First-principles data

gas-phase insertion Co(tmeda)Cl2 + SiF2 → Co(SiClF2)(tmeda)Cl, tmeda: tetramethylethylenediamine
functional: ωB97X-D3(BJ)
Co–Cl bond distance (reacting bond, first reactant): 2.21 Å
Co–Cl Mayer bond order in the first reactant (reacting bond): 0.85
first reactant's Hirshfeld charge on cobalt: 0.26 e